| Crystal | Case | Functional | Remark | Result |
|---|---|---|---|---|
| the reaction IrCl* → Ir* + Cl* on Ir(111) precovered with 7.8 CO per nm² | 1.03 nm² cell | harmonic transition-state theory on rev-vdW-DF2 | this method missed its lab check on clean surfaces' barriers; the layer rearranges into a higher form than its reference, and a lower one may exist | decadic logarithm of the forward rate coefficient in s⁻¹ at 200 °C -2.4; decadic logarithm of the forward rate coefficient in s⁻¹ at 300 °C 0.1; decadic logarithm of the forward rate coefficient in s⁻¹ at 400 °C 1.9; common logarithm of the rate constant of the back reaction in s⁻¹ per site, at 300 °C and unit coverages 7.3 |
| loss of one I atom from adsorbed AlBrI2 to the surface, forming AlBrI* and I*, on Al-terminated Al3Ta(110) | - | harmonic transition-state theory on optB88-vdW//rev-vdW-DF2 | the same calculation in rev-vdW-DF2 missed its lab check on barriers | decadic logarithm of the forward rate coefficient in s⁻¹ at 200 °C 9.1; decadic logarithm of the forward rate coefficient in s⁻¹ at 300 °C 9.7; decadic logarithm of the forward rate coefficient in s⁻¹ at 400 °C 10.1; common logarithm of the rate constant of the back reaction in s⁻¹ per site, at 300 °C and unit coverages 11.7; common logarithm of the reaction probability per molecule striking the surface from the gas at 300 °C 0.0 |